Simulation summary

Crystal	Symmetry	System	Functional	Remark	Result
one Al interstitial in hydrogenated amorphous silicon carbide, a-SiC:H, at 42% H	-	charge state q = 0, lowest-energy site per supercell, averaged over supercells	DD-PBE0 on r2SCAN geometries	not checked against measurements; the glass is a bond-switching model	insertion energy relative to an isolated Al atom -1.98 eV
perovskite-phase BaTiO₃	-	strained (001) film, lattice-matched in plane to SrVO₃, P4mm structure	DD-PBE0 on r2SCAN+rVV10 geometries	not checked against measurements	theoretical bandgap 3.55 eV
adsorbate-free β-Si₃N₄(0001)	-	O atom (in CH3O; bonded to C, and to Si of the surface) of reacted MeOH (split into CH3O (on Si) and H (on N)), 0.67 nm⁻² coverage	r2SCAN+rVV10	the surface is metastable, as it has a lower form; other products may be lower	bond length d(O-C) 1.42 Å; adsorbate–substrate bond distance d(O–Si) 1.60 Å; height above the topmost non-hydrogen atom of the adsorbate-free surface 1.2 Å
gaseous W(CO)2	-	name: dicarbonyltungsten	binary-encounter-Bethe (BEB) theory on Hartree-Fock orbitals with an ωB97M-V threshold	not checked against measurements; Hartree-Fock's electronic state may differ from DFT's	electron-impact ionization rate constant (Maxwellian EEDF, T_e = 2 eV) 8.9e-16 m³/s; electron-impact ionization rate constant (Maxwellian EEDF, T_e = 3 eV) 4.8e-15 m³/s; electron-impact ionization rate constant (Maxwellian EEDF, T_e = 5 eV) 2.3e-14 m³/s; electron-impact ionization rate constant (Maxwellian EEDF, T_e = 10 eV) 9.3e-14 m³/s
clean AlN(11-20)	-	reaction Ge (adatom) + Al (top layer) → Ge (top layer) + Al (adatom) (an adatom's exchange into the top layer), 1.07 nm² cell	rev-vdW-DF2//r2SCAN+rVV10	not checked against measurements	reaction energy, E(products) − E(reactants) 1.14 eV
amorphous InGaZnO4 of low density (5.24 g/cm³)	-	O atom (bonded to 2 Ga and 1 Zn; to 2 Ga and 2 Zn without the defect; 2.93 Å from the defect) at interstitial H (charge +1; as a hydroxyl; nearest metals Zn at 2.6 Å, Zn at 2.6 Å, In at 2.8 Å, In at 2.9 Å and Ga at 3.2 Å)	HSE06 on r2SCAN geometries	such values missed their lab check; a learned potential made the glass	¹⁷O quadrupolar coupling constant C_Q 5.98 MHz
reaction 2 Ru(CO)5(g) + Si3H8(g) → Ru2Si3(s) + 10 CO(g) + 4 H2(g)	-	-	rev-vdW-DF2	this method missed its lab check, putting depositions too far uphill	electronic contribution to the reaction energy 3.07 eV; free energy change of the reaction at 200 °C, 1 bar of each gas -4.20 eV; free energy change of the reaction at 300 °C, 1 bar of each gas -5.57 eV; free energy change of the reaction at 400 °C, 1 bar of each gas -6.93 eV
MeSH adsorbed on bare θ-TaN(0001), ending in Ta	-	coverage 1.12 per nm², reacted: split into CH3S (on Ta) and H (on Ta), 1 S-H bond opened	vdW-DF2	the same calculation in r2SCAN+rVV10 missed its lab check; the surface is metastable, as it has a lower form; other products may be lower	reactive adsorption energy from the gas (negative if exothermic) -3.57 eV
an O vacancy near the interface of amorphous SiO2 on amorphous InGaZnO4 (model 2)	-	5.3 Å into the amorphous SiO2 from interface 2, total charge +1, reaction: among the atoms of Si-H-Si, a step that breaks O-Si and Si-H and forms Si-Si and O-H	r2SCAN meta-GGA	one path at one site in one model; a more direct path may be much lower; an end point may not be fully relaxed; may include a change elsewhere in the stack; more than one step, with one saddle converged; the path dips below its start; not checked against measurements	activation energy of the forward reaction 2.72 eV
extra Sn atom in amorphous sp²-bonded BN	-	Fermi energy at midgap	HSE06 on r2SCAN geometries	not checked against measurements; the glass is a bond-switching model; no lower charge was tried; this method may prefer other sites	ground-state charge state 2 e
Ag	Fm-3m	Co on Ag's site next to a vacancy of Ag, in the lowest form on its migration path	r2SCAN meta-GGA	-	on-site magnetic moment of the solute 2.0 Bohr magnetons; change in total magnetic moment due to the defect 2.0 Bohr magnetons
gaseous RuI	-	name: ruthenium monoiodide	CCSD(T)//ωB97X-D3(BJ)	not checked against measurements; not a one-electron transition, so may not be a spectrum's first strong band; probably a little low, as the bonds to iodine come out too short	negative-ion vertical detachment energy 1.74 eV